First-principles data

According to r²SCAN, L21 TiFe2Sb has a net spin moment of 0.0 Bohr magnetons per atom. According to HSE06, CuTlO (P41) has a net spin moment of 0.0 Bohr magnetons per atom. According to r²SCAN, Al2Os3Ge3 (P-4n2) has a net spin moment of 0.0 Bohr magnetons per atom. At the r²SCAN+rVV10 level, Tm5S7 (C2/m) (remark: 4f moments left out) shows a net spin moment of 0.0 Bohr magnetons per atom. At the PBEsol level, YZr6NbN8 (Fm-3m) shows a net spin moment of 0.0 Bohr magnetons per atom. At the r²SCAN level, MgCo2S4 (Fd-3m) shows a net spin moment of 0.0 Bohr magnetons per atom. At the r²SCAN level, LuTi2B4C (R-3m) shows a net spin moment of 0.0 Bohr magnetons per atom. According to HSE06, SrTeO3 (C2/c) has a net spin moment of 0.0 Bohr magnetons per atom. At the r²SCAN+U level, MnPb2O4 (P42/mbc) shows a net spin moment of 0.0 Bohr magnetons per atom. At the r²SCAN level, BiPb8 (I4/mmm) shows a net spin moment of 0.0 Bohr magnetons per atom. According to r²SCAN, Sc2SnS4 (Pnma) has a net spin moment of 0.0 Bohr magnetons per atom. At the r²SCAN+rVV10 level, Mg2GeS4 (Fd-3m) shows a net spin moment of 0.0 Bohr magnetons per atom.